Computed values

Task: estimate the r2SCAN meta-GGA result for Mg$_4$N$_2$Se (space group #63).
Answer: density 3.481 g/cm³, mean distance to the nearest neighbour 2.196 Å, lattice constant a 3.336 Å, lattice constant b 10.93 Å, lattice constant c 10.69 Å and mean distance from the Mg site to its first shell of neighbours 2.197 Å

Task: estimate the MACE-MPA-0 (machine-learned potential) result for Lu2Sc3Ga2N7 (space group I4mm).
Answer: formation energy -1.3 eV per atom

Task: estimate the PET-OMat-S (machine-learned potential) result for SrMoFeP$_2$ (space group #119).
Answer: bulk modulus 73 GPa

Task: estimate the N12-SX result for Tl$_2$Ga$_2$S$_3$Se (space group #160).
Answer: theoretical smallest direct gap 0.883 eV

Q: What does HSE06+D3 give for SOCl2 (space group P21/c)?
A: The theoretical smallest direct gap is 5.144 eV.

Q: What does DFT (PBEsol) give for Sn$_6$GeSi$_3$ (space group #160) (biaxially strained by +1.5% in the (0001) plane)?
A: The volume is 29 Å³ per atom.

Task: estimate the MACE-MPA-0 (machine-learned potential) result for Ti$_3$Pt$_3$Ge$_2$Si (space group #44) (biaxially strained by +1.6% in the (001) plane).
Answer: volume 18 Å³ per atom

Task: estimate the PBEsol+D3(BJ) result for Al4GaNP4 (space group Imm2) (-1% uniaxial strain along [001]).
Answer: theoretical smallest direct gap 0.622 eV